DFT results

Calculations on the Mg-Hf-Ni compound MgHfNi2 [#71] with rev-vdW-DF2 yield a density of states within about 0.4 eV of the Fermi level of 0.685 states/eV per atom. With hybrid DFT (HSE06), we obtain for ZrVGe [I4/mmm] a density of states within about 0.4 eV of the Fermi level of 0.399 states/eV per atom. With r2SCAN+D4, we obtain for NaSe (sodium diselenide) [#194] (using the NaS cell parameters) a density of states within about 0.4 eV of the Fermi level of 0.359 states/eV per atom. Calculations on AlGaIr4Y2Zr2 [#21] with WC yield a density of states within about 0.4 eV of the Fermi level of 0.700 states/eV per atom. With DFT (r2SCAN), we obtain for CN5Nb4V2 [#156] a density of states within about 0.4 eV of the Fermi level of 0.328 states/eV per atom. Calculations on YScCu2Si2 (yttrium scandium copper silicide) [#44] with DFT (LDA) yield a density of states within about 0.4 eV of the Fermi level of 0.479 states/eV per atom. With DFT-PBEsol, we obtain for FeC2 (iron dicarbide) [#65] (using the FeB2 cell parameters) a density of states within about 0.4 eV of the Fermi level of 0.711 states/eV per atom, a spin polarisation near the Fermi level of -34.60 %, a highest zone-centre vibration of the computed cell of 1386 cm⁻¹ and a largest spin moment on one atom of 0.476 μB. Calculations on cubic perovskite SrFeO3 [Pm-3m] with DFT-PBEsol yield a density of states within about 0.4 eV of the Fermi level of 0.240 states/eV per atom, a spin polarisation near the Fermi level of -33.45 % and a largest spin moment on one atom of 2.676 μB. When it is measured, the ordered moment is 2.7 μB (perovskite, for Fe, 77 K, helical spin structure). Calculations on alpha-MoB2 [P6/mmm] with WC yield a density of states within about 0.4 eV of the Fermi level of 0.488 states/eV per atom. Calculations on the Zr-Mn-Fe-Rh compound Zr6Mn2FeRh3 [#65] with vdW-DF-cx yield a density of states within about 0.4 eV of the Fermi level of 0.682 states/eV per atom. With hybrid DFT (HSE06), we obtain for Sn3InO (tin indium oxide) [#221] a density of states within about 0.4 eV of the Fermi level of 0.321 states/eV per atom. Calculations on the Zr-Zn-Ag-In compound Zr4Zn3AgIn4 [#44] with DFT (r2SCAN) yield a density of states within about 0.4 eV of the Fermi level of 0.413 states/eV per atom and a highest zone-centre vibration of the computed cell of 219.5 cm⁻¹.